First-principles data

compound  space group  system  theory  remark  result
non-crystalline InGaZnO$_{4}$ formed by cooling at 270 kelvin per picosecond  -  Ga atom (neighbours O at 1.82, 1.84, 1.85 and 1.87 Å; nearest metal In at 2.99 Å), melt-quench model no. 3, without defects  LAK ΔSCF on r²SCAN geometries  not checked against measurements; a learned potential made the glass  core-level Ga 2p binding-energy shift (relative to its element's mean in the defect-free film) -0.12 eV
GaN (gallium nitride)  -  vacancy–P complex (Vac$_{\mathrm{N}}$–P$_{\mathrm{N}}$), charge -1, atom: Ga with 2 N at 1.99 Å, 1 P at 2.29 Å and 1 Ga at 2.49 Å, 1.7 Å from the defect  HSE06 ΔSCF on r²SCAN geometries  such values missed their lab check, which had only other elements  core-level Ga 2p binding-energy shift (relative to the perfect crystal) -0.95 eV
amorphous phase of In-Ga-Zn-O with 2:3:1 cation stoichiometry  -  Ga atom (with a share of the trapped electrons; neighbours O at 1.89, 1.93 and 1.98 Å; nearest metal Ga at 2.59 Å; 1.46 Å from the defect) at an O vacancy (charge 0; the missing O was bonded to 1 In and 2 Ga; nearest metals Ga at 1.5 Å, Ga at 1.5 Å, In at 2.3 Å, Ga at 2.7 Å and Ga at 3.5 Å)  LAK ΔSCF on r²SCAN geometries  not checked against measurements; a learned potential made the glass  core-level Ga 2p binding-energy shift (relative to its element's mean in the defect-free film) -0.08 eV
glassy Ga$_{2}$O$_{3}$  -  Ga atom (with a share of the trapped electrons; neighbours O at 1.90, 1.93, 2.05 and 2.19 Å; nearest metal Ga at 2.36 Å; 1.92 Å from the defect) at an O vacancy holding one H (charge -1; as H on metal; the missing O was bonded to 3 Ga; nearest metals Ga at 1.7 Å, Ga at 1.9 Å, Ga at 2.2 Å, Ga at 2.7 Å and Ga at 3.2 Å)  HSE06 ΔSCF on r²SCAN geometries  not checked against measurements; a learned potential made the glass; metals trap two of the electrons, and in HSE06 such forms are almost never as stable as charge +1; without the cell's charged background, about 0.2 eV higher per unit of positive charge  core-level Ga 2p binding-energy shift (relative to its element's mean in the defect-free film) -0.80 eV
amorphous phase of In-Ga-Zn-O with 1:2:1 cation stoichiometry  -  Ga atom (neighbours O at 1.81, 1.86 and 1.88 Å; H at 1.58 Å; nearest metal In at 3.04 Å; 1.58 Å from the defect) at an O vacancy holding one H (charge -1; as H on metal; the missing O was bonded to 1 In and 2 Ga; nearest metals Ga at 1.9 Å, In at 2.5 Å, Ga at 2.7 Å, In at 3.0 Å and In at 3.6 Å)  HSE06 ΔSCF on r²SCAN geometries  not checked against measurements; a learned potential made the glass; metals trap two of the electrons, and in HSE06 such forms are almost never as stable as charge +1; includes a lasting rearrangement of the glass; without the cell's charged background, about 0.2 eV higher per unit of positive charge  core-level Ga 2p binding-energy shift (relative to its element's mean in the defect-free film) -0.30 eV
amorphous ternary oxide containing gallium and zinc in a mole ratio of 5 to 1  -  Ga atom (with a share of the trapped electrons; neighbours O at 1.85, 1.88 and 1.91 Å; nearest metal Ga at 2.48 Å; 3.45 Å from the defect) at interstitial H (charge -1; as a hydroxyl; nearest metals Ga at 2.6 Å, Zn at 2.7 Å, Ga at 3.1 Å, Ga at 3.2 Å and Ga at 3.3 Å)  LAK ΔSCF on r²SCAN geometries  not checked against measurements; a learned potential made the glass; metals trap two of the electrons, and in HSE06 such forms are almost never as stable as charge +1; includes a lasting rearrangement of the glass; without the cell's charged background, about 0.2 eV higher per unit of positive charge  core-level Ga 2p binding-energy shift (relative to its element's mean in the defect-free film) -0.55 eV
amorphous Al$_{2}$O$_{3}$/amorphous InGa$_{3}$Zn$_{2}$O$_{8}$ heterostructure  -  Ga atom (bonded to 4 O at 1.83 to 1.90 Å; 5.6 Å into the amorphous InGa3Zn2O8 from the interface) in a stack  HSE06 ΔSCF  atoms' shifts narrowly missed their lab check; one small model of the interface  core-level Ga 2p binding-energy shift (relative to the mean line inside the amorphous InGa3Zn2O8) 0.24 eV
amorphous phase of In-Ga-Zn-O with 1:4:1 cation stoichiometry  -  Ga atom (neighbours O at 1.83, 1.86 and 1.89 Å; H at 1.56 Å; nearest metal Zn at 2.99 Å; 1.56 Å from the defect) at interstitial H (charge -1; as H on metal; nearest metals Ga at 1.6 Å, Ga at 2.5 Å, In at 2.7 Å, Ga at 2.9 Å and Ga at 3.4 Å)  LAK ΔSCF on r²SCAN geometries  not checked against measurements; a learned potential made the glass; usually not the lowest form at this charge; without the cell's charged background, about 0.2 eV higher per unit of positive charge  core-level Ga 2p binding-energy shift (relative to its element's mean in the defect-free film) -0.39 eV
amorphous phase of In-Ga-Zn-O with 1:3:2 cation stoichiometry  -  Ga atom (with a share of the trapped electrons; neighbours O at 1.88, 1.89 and 1.90 Å; nearest metal Ga at 2.48 Å; 1.66 Å from the defect) at an O vacancy holding one H (charge -1; as H on metal; the missing O was bonded to 1 In and 2 Ga; nearest metals Ga at 1.5 Å, Ga at 1.7 Å, In at 2.7 Å, Zn at 3.1 Å and In at 3.5 Å)  LAK ΔSCF on r²SCAN geometries  not checked against measurements; a learned potential made the glass; metals trap two of the electrons, and in HSE06 such forms are almost never as stable as charge +1; without the cell's charged background, about 0.2 eV higher per unit of positive charge  core-level Ga 2p binding-energy shift (relative to its element's mean in the defect-free film) -0.34 eV
amorphous phase of In-Ga-Zn-O with 1:1:4 cation stoichiometry  -  Ga atom (neighbours O at 1.82, 1.85, 1.91 and 1.92 Å; nearest metal Zn at 2.96 Å), melt-quench model no. 3, without defects  HSE06 ΔSCF on r²SCAN geometries  not checked against measurements; a learned potential made the glass  core-level Ga 2p binding-energy shift (relative to its element's mean in the defect-free film) 0.15 eV
amorphous In-Ga-Zn oxide (In:Ga:Zn = 3:1:2)  -  Ga atom (neighbours O at 1.83, 1.92, 1.93, 1.98 and 2.17 Å; nearest metal In at 3.09 Å), defect-free, quenched sample 4  HSE06 ΔSCF on r²SCAN geometries  not checked against measurements; a learned potential made the glass  core-level Ga 2p binding-energy shift (relative to its element's mean in the defect-free film) 0.03 eV
amorphous phase of In-Ga-Zn-O with 4:1:1 cation stoichiometry  -  Ga atom (neighbours O at 1.85, 1.89, 1.90, 1.91 and 2.13 Å; nearest metal Ga at 2.88 Å), melt-quench model no. 4, without defects  r²SCAN ΔSCF  not checked against measurements; a learned potential made the glass  core-level Ga 2p binding-energy shift (relative to its element's mean in the defect-free film) -0.03 eV
GaP (gallium phosphide)  -  Ga self-interstitial (Ga$_{\mathrm{i}}$), charge +1, atom: Ga with 4 P at 2.30 to 2.46 Å and 1 Ga at 2.57 Å, bonded to the defect's own Ga  r²SCAN ΔSCF  such values missed their lab check, which had only other elements  core-level Ga 2p binding-energy shift (relative to the perfect crystal) 0.46 eV; initial-state part of the Ga 2p shift (relative to the perfect crystal) 0.55 eV; final-state (screening) part of the Ga 2p shift (relative to the perfect crystal) -0.09 eV
Si3N4 on the polar faces of GaN  -  Ga atom (bonded to 3 N at 1.94 to 2.09 Å and 1 Ga at 2.67 Å; 1.8 Å from the defect's centre; 0.7 Å into the GaN from the interface at the Ga face (0001) of GaN) at an N vacancy (charge -1; 1.4 Å into the GaN from the interface at the Ga face (0001) of GaN) in a stack  HSE06 ΔSCF  atoms' shifts narrowly missed their lab check; one small model of the interface  core-level Ga 2p binding-energy shift (relative to the mean line inside the GaN without the defect) -0.83 eV
amorphous phase of In-Ga-Zn-O with 1:1:2 cation stoichiometry  -  Ga atom (neighbours O at 1.82, 1.85 and 1.89 Å; H at 1.56 Å; nearest metal Ga at 2.97 Å; 1.56 Å from the defect) at interstitial H (charge -1; as H on metal; nearest metals Ga at 1.6 Å, Zn at 2.1 Å, Ga at 2.6 Å, Zn at 2.7 Å and Ga at 3.1 Å)  LAK ΔSCF on r²SCAN geometries  not checked against measurements; a learned potential made the glass; usually not the lowest form at this charge; without the cell's charged background, about 0.2 eV higher per unit of positive charge  core-level Ga 2p binding-energy shift (relative to its element's mean in the defect-free film) -0.25 eV
amorphous phase of In-Ga-Zn-O with 1:3:6 cation stoichiometry  -  Ga atom (with a share of the trapped electrons; neighbours O at 1.84, 1.90 and 1.90 Å; nearest metal Ga at 2.34 Å; 2.94 Å from the defect) at interstitial H (charge -1; as a hydroxyl; nearest metals Ga at 2.4 Å, Zn at 2.5 Å, Zn at 2.6 Å, Zn at 2.7 Å and Ga at 2.9 Å)  LAK ΔSCF on r²SCAN geometries  not checked against measurements; a learned potential made the glass; metals trap two of the electrons, and in HSE06 such forms are almost never as stable as charge +1; includes a lasting rearrangement of the glass; without the cell's charged background, about 0.2 eV higher per unit of positive charge  core-level Ga 2p binding-energy shift (relative to its element's mean in the defect-free film) -0.35 eV
pseudomorphic Al0.5Ga0.5N on GaN(0001)  -  Ga atom (bonded to 4 N at 1.95 to 1.97 Å; 1.0 Å into the Al0.5Ga0.5N from the interface at the N face (000-1) of GaN) in a stack  r²SCAN ΔSCF on HSE06 geometries  atoms' shifts narrowly missed their lab check; one small model of the interface; the alloy is an ordered stand-in; includes this model's interface dipole  core-level Ga 2p binding-energy shift (relative to the mean line inside the GaN) 0.06 eV
amorphous In-Ga-Zn oxide (In:Ga:Zn = 4:2:3)  -  Ga atom (with a share of the trapped electrons; neighbours O at 1.84, 1.90 and 2.01 Å; nearest metal Zn at 2.54 Å; 1.53 Å from the defect) at an O vacancy (charge 0; the missing O was bonded to 1 In, 1 Ga and 1 Zn; nearest metals Ga at 1.5 Å, Zn at 1.6 Å, In at 2.1 Å, In at 3.2 Å and In at 3.4 Å)  HSE06 ΔSCF on r²SCAN geometries  not checked against measurements; a learned potential made the glass  core-level Ga 2p binding-energy shift (relative to its element's mean in the defect-free film) -0.22 eV
GaAs (gallium arsenide)  -  H–O complex (H$_{\mathrm{i}}$–O$_{\mathrm{As}}$), charge +2, atom: Ga with 1 O at 2.05 Å and 3 As at 2.42 to 2.50 Å, 2.1 Å from the defect  r²SCAN ΔSCF  such values missed their lab check, which had only other elements; one k-point can split like atoms by about 0.3 eV  core-level Ga 2p binding-energy shift (relative to the perfect crystal) 0.88 eV; initial-state part of the Ga 2p shift (relative to the perfect crystal) 0.68 eV; final-state (screening) part of the Ga 2p shift (relative to the perfect crystal) 0.20 eV
amorphous phase of In-Ga-Zn-O with 5:1:3 cation stoichiometry  -  Ga atom (neighbours O at 1.81, 1.83, 1.83 and 1.92 Å; nearest metal Zn at 3.24 Å; 2.41 Å from the defect) at interstitial H (charge +1; as a hydroxyl; nearest metals Zn at 2.2 Å, Ga at 2.4 Å, In at 2.5 Å, In at 2.8 Å and In at 2.9 Å)  r²SCAN ΔSCF  not checked against measurements; a learned potential made the glass; without the cell's charged background, about 0.2 eV higher per unit of positive charge  core-level Ga 2p binding-energy shift (relative to its element's mean in the defect-free film) -0.08 eV
SiO2 on the polar faces of Al0.25Ga0.75N  -  Ga atom (bonded to 3 O at 1.80 to 1.83 Å and 1 N at 1.98 Å; 1.2 Å into the amorphous SiO2 from the interface at the N face (000-1) of Al0.25Ga0.75N) in a stack  r²SCAN ΔSCF on HSE06 geometries  atoms' shifts narrowly missed their lab check; one small model of the interface; includes this model's interface dipole  core-level Ga 2p binding-energy shift (relative to the mean line inside the Al0.25Ga0.75N) 0.25 eV
amorphous Ga-Zn oxide (Ga:Zn = 2:1)  -  Ga atom (neighbours O at 1.87, 1.90, 1.94 and 2.08 Å; H at 1.69 Å; nearest metal Ga at 2.85 Å; 1.69 Å from the defect) at interstitial H (charge -1; as H on metal; nearest metals Ga at 1.7 Å, Ga at 1.8 Å, Ga at 3.2 Å, Ga at 3.3 Å and Ga at 3.6 Å)  HSE06 ΔSCF on r²SCAN geometries  not checked against measurements; a learned potential made the glass; usually not the lowest form at this charge; includes a lasting rearrangement of the glass; without the cell's charged background, about 0.2 eV higher per unit of positive charge  core-level Ga 2p binding-energy shift (relative to its element's mean in the defect-free film) -0.26 eV
amorphous phase of In-Ga-Zn-O with 10:1:1 cation stoichiometry  -  Ga atom (with a share of the trapped electrons; neighbours O at 1.84, 1.85 and 1.94 Å; nearest metal In at 2.81 Å; 2.66 Å from the defect) at interstitial H (charge -1; as a hydroxyl; nearest metals In at 2.6 Å, Ga at 2.7 Å, In at 2.7 Å, In at 2.7 Å and In at 2.8 Å)  HSE06 ΔSCF on r²SCAN geometries  not checked against measurements; a learned potential made the glass; it may ionize in a larger cell; metals trap two of the electrons, and in HSE06 such forms are almost never as stable as charge +1; without the cell's charged background, about 0.2 eV higher per unit of positive charge  core-level Ga 2p binding-energy shift (relative to its element's mean in the defect-free film) -0.74 eV
MgO  Fm-3m  Ga on Mg's site, charge -1, atom: Ga with 6 O at 2.30 to 2.32 Å and 8 Mg at 2.96 to 2.97 Å, part of the defect  r²SCAN ΔSCF  such values missed their lab check, which had only other elements  core-level Ga 2p binding-energy shift (relative to Ga on Mg's site at charge +1) -2.77 eV; initial-state part of the Ga 2p shift (relative to Ga on Mg's site at charge +1) -2.26 eV; final-state (screening) part of the Ga 2p shift (relative to Ga on Mg's site at charge +1) -0.51 eV